DFT results

HSE12 run on Pd-Cu compound PdCu4 [C2/m, No. 12], Ni at the Pd position, 1 of 6 replaced finished: DOS within ~0.4 eV of EF = 0.226 states/eV per atom
HSE06 hybrid DFT run on Bi3TeSe3 [P2_1/m, No. 11] finished: DOS within ~0.4 eV of EF = 0.286 states/eV per atom